Computed values

At the r2SCAN level, the ZrPt2Cu(0 0 1) surface in Pmmn shows a molecular H2O adsorption energy (DFT, r2SCAN) of -0.63 eV.
According to r2SCAN, the pyrite-type palladium diselenide(1 0 0) surface has a molecular H2O adsorption energy (DFT, r2SCAN) of -0.21 eV.
At the r2SCAN level, the NbRuB(3 1 1) surface in Pmma shows a molecular H2O adsorption energy (DFT, r2SCAN) of -1.08 eV.
At the r2SCAN level, the InSb2Te(1 0 0) surface in P4/mmm shows a molecular H2O adsorption energy (DFT, r2SCAN) of -0.19 eV.
At the r2SCAN level, the V5Se4(0 0 1) surface in C2/m shows a molecular H2O adsorption energy (DFT, r2SCAN) of -0.87 eV.
According to r2SCAN, the FeIr5(1 3 1) surface in Cmmm has a molecular H2O adsorption energy (DFT, r2SCAN) of -0.52 eV.
According to r2SCAN, the (2 1 1) surface plane of dinickel boride (Ni2B) in I4/mcm has a molecular H2O adsorption energy (DFT, r2SCAN) of -0.67 eV.
At the r2SCAN level, the ZrRhGe(2 1 0) surface in Pnma shows a molecular H2O adsorption energy (DFT, r2SCAN) of -0.96 eV.
According to r2SCAN, the LuMnSn2(1 1 -1) surface in P2_1/m has a molecular H2O adsorption energy (DFT, r2SCAN) of -0.96 eV.
According to r2SCAN, the (110) surface of Pd2B in Pnnm has a molecular H2O adsorption energy (DFT, r2SCAN) of -0.58 eV.
According to r2SCAN, the Mn3Ga2Al2(0 0 1) surface in P4/mmm has a molecular H2O adsorption energy (DFT, r2SCAN) of -0.36 eV.
At the r2SCAN level, the MgCu2(3 1 1) surface in Fd-3m shows a molecular H2O adsorption energy (DFT, r2SCAN) of -0.81 eV.
At the r2SCAN level, the CeTa2Ru3(0 0 1) surface in P4/mmm shows a molecular H2O adsorption energy (DFT, r2SCAN) of -0.78 eV.
At the r2SCAN level, the TbPt2In(10-12) surface in P6_3/mmc shows a molecular H2O adsorption energy (DFT, r2SCAN) of -1.03 eV.
According to r2SCAN, the Hf5N4(10-110) surface in R-3m has a molecular H2O adsorption energy (DFT, r2SCAN) of -0.97 eV.
According to r2SCAN, the (001) surface of Y2BiO in P4/nmm has a molecular H2O adsorption energy (DFT, r2SCAN) of -0.82 eV.